Computed values

- hydroxylated (-111) face of monoclinic-phase ZrO$_{2}$ bearing 4.5 bridging OH groups per square nanometer, F atom (bonded to Si) of intact adsorbed SiF4, adsorbate coverage of 0.75 per nm²: r2SCAN+rVV10 (remark: a bond of the surface opens) fluorine–silicon bond length 1.62 Å, height along the surface normal, measured from the adsorbate-free slab's topmost heavy atom 2.4 Å